Formula  Space group  Theory  Result
KAgBeBr₄  P2₁/m  r2SCAN+rVV10  electron effective mass along the b axis 0.36 mₑ; effective electron mass at 12° to the a direction 0.37 mₑ; electron effective mass at 12° from the normal to the ab plane 0.44 mₑ
Ba₄PoSe₃  Pmmm  r2SCAN+rVV10  electron effective mass along the b axis 0.39 mₑ; electron effective mass along a 0.45 mₑ; conduction-band effective mass along c 0.46 mₑ
Sr6CrN5  P63/mcm  r²SCAN  conduction-band effective mass parallel to the ab plane 2.6 mₑ; conduction-band effective mass along c 0.45 mₑ
LiSr₃OsO₆  R3̄c  r²SCAN  conduction-band effective mass parallel to the ab plane 4.1 mₑ; conduction-band effective mass along c 3.8 mₑ
Y₃SbS₆  Cmc2₁  r²SCAN  electron effective mass along the b axis 0.78 mₑ; electron effective mass along a 1.1 mₑ; conduction-band effective mass along c 1.7 mₑ
Y₃In₃HfSe₈  R3̄m  r2SCAN+rVV10  conduction-band effective mass parallel to the ab plane 0.40 mₑ; conduction-band effective mass along c 8.8 mₑ
CaTeO₃  Pca2₁  r2SCAN+rVV10  conduction-band effective mass along c 1.8 mₑ; electron effective mass along a 2.2 mₑ; electron effective mass along the b axis 2.7 mₑ
ScIBr  P21/m  r2SCAN+rVV10  electron effective mass along the b axis 0.82 mₑ; effective electron mass at 12° to the a direction 47 mₑ
Na₂Ba₃PaS₆  C2/m  r2SCAN+rVV10  effective electron mass at 4° to the a direction 0.58 mₑ; electron effective mass along the b axis 0.85 mₑ; electron effective mass at 4° from the normal to the ab plane 0.89 mₑ
TlBa₂TaO₆  I4/m  r²SCAN  conduction-band effective mass parallel to the ab plane 0.36 mₑ; conduction-band effective mass along c 0.37 mₑ
RaBe₂Si₂O₇  Pmn2₁  r²SCAN  electron effective mass along a 0.41 mₑ; conduction-band effective mass along c 0.41 mₑ; electron effective mass along the b axis 0.42 mₑ
K₂CeHgS₄  P2/m  r2SCAN+rVV10  electron effective mass along the b axis 14 mₑ
K₃Nd₃P₄S₁₆  C2/c  r2SCAN+rVV10  electron effective mass along [101] 2.4 mₑ; effective electron mass at 6° to the [101̄] direction 5.2 mₑ; electron effective mass along the b axis 7.0 mₑ
RbCrSnCl₆  P312  r2SCAN+U+rVV10  conduction-band effective mass parallel to the ab plane 18 mₑ; conduction-band effective mass along c 15 mₑ
La₃CuAl₂O₉  P3̄m1  r²SCAN  conduction-band effective mass parallel to the ab plane 2.0 mₑ; conduction-band effective mass along c 2.6 mₑ
K₃AgCo₂Br₈  P3̄m1  r2SCAN+U+rVV10  conduction-band effective mass parallel to the ab plane 6.2 mₑ